First-principles data

compound	space group	theory	formation energy from the elements [eV per atom]
Al1 Sb3 Sr3	No. 64	r2SCAN meta-GGA	-1.08
Au1 Bi2 Cu2 In1	No. 63	r²SCAN+rVV10	0.04
C1 N4 Ti5	No. 166	r²SCAN+rVV10	-1.84
As1 Se2	No. 5	vdW-DF-cx	-0.08
Ga3 La1 Rh1	No. 63	r2SCAN meta-GGA	-0.82
Cl24 Rh7 Se36 Ta1	No. 1	r²SCAN+rVV10	-0.49
NiNb2O6	P42/mnm	r²SCAN+U	-2.62
Ag4 Bi2 O5	No. 52	r²SCAN+rVV10	-0.70
Ce2 Fe1 Ir3	No. 166	r2SCAN meta-GGA	-0.73
Pb2CdTeO6	P21/c	r2SCAN meta-GGA	-1.26
Li3Ce4O4S4	I-42m	r2SCAN meta-GGA	-2.76
CaSn2O5	Cmcm	r2SCAN meta-GGA	-2.17